- Ba2IrCuS4O2 [C2/m]: MACE-MPA-0 (machine-learned potential) volume 20.5 Å³/atom
- V2CrPd [Ama2]: r²SCAN (remark: doubtful) spin polarisation near the Fermi level -12.34 %, shear modulus (Hill average) 89.85 GPa, Young's modulus (Hill average) 227.1 GPa, highest zone-centre vibration of the computed cell 281.0 cm⁻¹, largest spin moment on one atom 2.523 μB, Poisson's ratio (Hill average) 0.264